{"compound": "gas-phase dissociation Zr(NMe2)3(OSiH3) → Zr(NMe2)2(OSiH3) + NMe2", "method": "B2GP-PLYP-D3(BJ)//ωB97X-D3(BJ)", "remark": "not checked against measurements", "bond dissociation energy at 0 K [eV]": 3.89}
{"compound": "first transition state (TS1) in the aqueous reaction of F⁻ with Si(GeH3)(SiH3)(OH)-GeH3 (SiGe model cluster, Si-Ge scission)", "system": "3 further explicit waters, etchant at 1 mol/L, associative path; at this point: Si-F forms", "method": "B3LYP-D4/C-PCM", "remark": "the vibrations don't confirm a saddle", "Si-Ge distance (bond to the leaving group) [Å]": 2.404, "magnitude of the imaginary frequency [cm-1]": 18, "Si-F distance (forming bond) [Å]": 2.027, "angle between the forming bond and the bond to the leaving group [degrees]": 84}
{"compound": "the reaction Co(acac)3* + O* → Co(CH3C(O)CHC(CH2)O)(acac)2* + OH* on Co(0001)", "system": "acac: acetylacetonate", "method": "harmonic transition-state theory on r2SCAN+rVV10//rev-vdW-DF2", "remark": "the same calculation in rev-vdW-DF2 missed its lab check on barriers; its magnetic state may differ from rev-vdW-DF2's; the barrier may be far too high, as the path may not begin at the reactant's lowest pose; only an estimate, as no saddle converged", "log10 of the forward rate constant in s⁻¹ (200 °C, per site at unit coverages)": 5.1, "log10 of the forward rate constant in s⁻¹ (300 °C, per site at unit coverages)": 6.5, "log10 of the forward rate constant in s⁻¹ (400 °C, per site at unit coverages)": 7.4, "log10 of the backward rate constant in s⁻¹ (300 °C, per site at unit coverages)": 3.3}
{"compound": "AlSb (aluminum antimonide)", "space_group": "F-43m, No. 216", "system": "Sb primary knock-on atom (PKA), one simulation of a primary knock-on atom with 4 bonds to aluminum, 0 K cell of 144 atoms, launched with 13.1 eV roughly 3° off [111] and 68° from head-on toward a bonded neighbor, launch line passing 2.3 Å from the aluminum atom 4.6 Å ahead", "method": "r2SCAN molecular dynamics", "distance of the struck atom from its site (at 79.61 fs) [Å]": 2.90, "distance of the struck atom from its site (at 113.7 fs) [Å]": 3.50, "distance of the struck atom from its site (at 172.14 fs) [Å]": 4.11, "distance of the struck atom from its site (at 254.92 fs) [Å]": 4.45, "distance of the struck atom from its site (at 386.4 fs) [Å]": 4.97, "distance of the struck atom from its site (at 576.32 fs) [Å]": 4.85}
{"compound": "cubic diamond (carbon)", "system": "substitutional S impurity (S(C)), total spin moment of 1 μB in the +1 charge state and 0 μB in the 0 charge state", "method": "HSE06", "remark": "other motions may carry the capture; such barriers missed their lab check, and real ones can be far lower", "Marcus capture barrier (electron capture at charge +1) [eV]": 0.43}
{"compound": "Si-Ge bond breaking by H2O, with assistance from NH3, in the water-solvated SiH3-GeH3 cluster model of SiGe", "system": "3 additional explicit water molecules, 1 M etchant, direct pathway without adduct formation", "method": "r2SCAN-D4/SMD//B3LYP-D4", "remark": "this method missed its lab check; ωB97M-V's barriers for Ge and SiGe are far above those from measured etch rates", "Gibbs energy barrier at 25 °C (largest rise from the reactants or any minimum reached first) [kJ/mol]": 64.2, "log10 of the Eyring rate per bond in s⁻¹ (25 °C, 1 mol/L of etchant)": 1.5}
{"compound": "β-gallium oxide", "space_group": "C2/m, No. 12", "system": "Ca–Al complex (Ca(Ga)–Al(Ga)), charge 0, spin 1/2, on the Ga site with 6 O at a mean 2.00 Å and the Ga site with 6 O at a mean 2.00 Å, about C1 symmetry, nucleus: Al with 6 O at 1.88 to 1.96 Å, part of the defect, 1.96 Å from the atom with the most spin", "method": "DD-PBE0 on HSE06 geometries", "remark": "the isotropic part lacks core polarization", "isotropic ²⁷Al hyperfine coupling a [MHz]": -16.6, "axial ²⁷Al hyperfine coupling b (A∥ = a + 2b) [MHz]": 1.23}
{"compound": "amorphous indium gallium zinc oxide with an atomic ratio of In:Ga:Zn = 4:1:1", "system": "O atom (bonded to 2 In and 1 Ga at 1.82 to 2.17 Å), defect-free, melt-quenched sample 5", "method": "HSE06 on r2SCAN geometries", "remark": "such values missed their lab check; a learned potential made the glass", "quadrupole coupling C_Q of ¹⁷O [MHz]": 3.93}